When L12 AgCu3 is calculated with LDA, the calculated electronic band gap is 0.0 eV.
When PtSi4C4Sn in P3m1 is calculated with HSE06, the calculated electronic band gap is 0.0 eV.